Computed values

According to harmonic transition-state theory on optB88-vdW//rev-vdW-DF2, the reaction Ti(CH3)2Cp2* → Ti(CH3)Cp2* + CH3* on Si-terminated C54-TiSi2(111) precovered with 2.8 (Cp) per nm² (1.82 nm² cell) (remark: the same calculation in rev-vdW-DF2 missed its lab check on clean surfaces' barriers; no saddle, and the path may rise further; may be too fast, as any rise to the separated fragments isn't counted) has a log10 of the forward rate constant in s⁻¹ (200 °C) of 9.8, a log10 of the forward rate constant in s⁻¹ (300 °C) of 10.2 and a log10 of the forward rate constant in s⁻¹ (400 °C) of 10.5.
At the LAK on r2SCAN geometries level, an O atom (bonded to 2 Ga and 1 Zn; 3.17 Å from the defect) at an O vacancy holding two H (charge +2; as one H on metal and a hydroxyl; the missing O was bonded to 1 In, 1 Ga and 1 Zn; nearest metals Zn at 1.9 Å, Ga at 2.1 Å, In at 2.9 Å, Ga at 3.3 Å and Ga at 3.3 Å) in non-crystalline In–Ga–Zn oxide with [In]:[Ga]:[Zn] = 1:2:1 (remark: such values missed their lab check; a learned potential made the glass) shows a quadrupole coupling C_Q of ¹⁷O of 4.69 MHz.
According to r2SCAN meta-GGA, a Ga atom (bonded to 5 O; 3.17 Å from the defect) at interstitial H (charge -1; as H on metal; nearest metals In at 2.0 Å, In at 2.0 Å, Ga at 3.0 Å, Ga at 3.2 Å and In at 3.5 Å) in amorphous In-Ga-O with In:Ga = 2:1 (remark: not checked against measurements; a learned potential made the glass; usually not the lowest form at this charge; includes a lasting rearrangement of the glass; without the cell's charged background, about 0.2 eV higher per unit of positive charge; with the core hole its sign may differ) has an initial-state Ga 1s binding-energy shift (relative to its element's mean in the defect-free film) of -0.21 eV and an initial-state Ga 1s binding-energy shift (relative to the same atom without the defect) of -0.03 eV.
At the r2SCAN+rVV10 level, a ferroelectric o-phase (Pca21) Hf$_{0.5}$Zr$_{0.5}$O$_{2}$ (001) layer between two grounded Ti-terminated TiN (111) contacts (8 cation planes thick, ordered alloy, rock-salt TiN strained to fit the film, abrupt single-domain model, polarization counted from cubic fluorite, with 1/2 H added for each outermost cation at its top interface, polarized away from the top interface, at the interface that the polarization points away from) (remark: not checked against measurements; the film became distorted at an interface) shows an areal density of contacts from the film's H to the electrode's Ti of 11.4 per nm², a shortest length of contacts from the film's H to the electrode's Ti of 2.01 Å, a mean length of contacts from the film's H to the electrode's Ti of 2.07 Å, an areal density of contacts from the film's O to the electrode's Ti of 22.7 per nm², a shortest length of contacts from the film's O to the electrode's Ti of 2.03 Å and a mean length of contacts from the film's O to the electrode's Ti of 2.16 Å.